DFT results

ScRuAgIn in F-43m
functional: r2SCAN meta-GGA
stiffness coefficient c11: 137 GPa
stiffness coefficient c12: 127 GPa
stiffness coefficient c44: 64.3 GPa

V3GeC in Cmcm
functional: r2SCAN meta-GGA
stiffness coefficient c44: 71.9 GPa
stiffness coefficient c55: 134 GPa
stiffness coefficient c66: 166 GPa

Cs2H3PO8Se in P21/c
functional: r2SCAN meta-GGA
stiffness coefficient c46: 2.8 GPa

RuCa2Si2 in C2/m
functional: r2SCAN meta-GGA
stiffness coefficient c11: 77.0 GPa
stiffness coefficient c12: 45.1 GPa
stiffness coefficient c13: 34.6 GPa
stiffness coefficient c22: 151 GPa
stiffness coefficient c23: 38.4 GPa
stiffness coefficient c33: 165 GPa

La2AlP3 in C2/c
functional: r2SCAN meta-GGA
stiffness coefficient c44: 48.5 GPa
stiffness coefficient c55: 38.4 GPa
stiffness coefficient c66: 26.1 GPa
stiffness coefficient c15: -5.1 GPa
stiffness coefficient c25: -1.8 GPa
stiffness coefficient c35: -1.6 GPa

GaZn2Ca8 in C2/m
functional: r2SCAN meta-GGA
stiffness coefficient c11: 40.3 GPa
stiffness coefficient c12: 13.0 GPa
stiffness coefficient c13: 15.8 GPa
stiffness coefficient c22: 49.6 GPa
stiffness coefficient c23: 17.6 GPa
stiffness coefficient c33: 45.0 GPa

Ba2Mn2Bi2O in P63/mmc
functional: r2SCAN+rVV10
stiffness coefficient c11: 81.0 GPa
stiffness coefficient c12: 35.9 GPa
stiffness coefficient c13: 26.1 GPa
stiffness coefficient c33: 68.0 GPa
stiffness coefficient c44: 34.6 GPa

GaLaBa2Se5 in P-1
functional: r2SCAN+rVV10
stiffness coefficient c44: 18.6 GPa
stiffness coefficient c55: 18.4 GPa
stiffness coefficient c66: 24.6 GPa
stiffness coefficient c14: 1.3 GPa
stiffness coefficient c15: 0.8 GPa
stiffness coefficient c16: -8.6 GPa

Au4Ag in I4/m
functional: r2SCAN meta-GGA
stiffness coefficient c11: 169 GPa
stiffness coefficient c12: 127 GPa
stiffness coefficient c13: 133 GPa
stiffness coefficient c33: 162 GPa
stiffness coefficient c44: 33.5 GPa
stiffness coefficient c66: 26.7 GPa

Y4MnSe7 in Cm
functional: r2SCAN+rVV10
stiffness coefficient c44: 26.0 GPa
stiffness coefficient c55: 23.8 GPa
stiffness coefficient c66: 42.7 GPa
stiffness coefficient c15: -1.8 GPa
stiffness coefficient c25: 2.3 GPa
stiffness coefficient c35: -2.6 GPa

CuPd3Sr4 in Pmm2
functional: r2SCAN meta-GGA
stiffness coefficient c11: 61.7 GPa
stiffness coefficient c12: 30.3 GPa
stiffness coefficient c13: 25.8 GPa
stiffness coefficient c22: 63.6 GPa
stiffness coefficient c23: 31.7 GPa
stiffness coefficient c33: 54.5 GPa

RuP (ruthenium monophosphide) in Pnma
functional: r2SCAN meta-GGA
stiffness coefficient c44: 126 GPa
stiffness coefficient c55: 88.1 GPa
stiffness coefficient c66: 72.3 GPa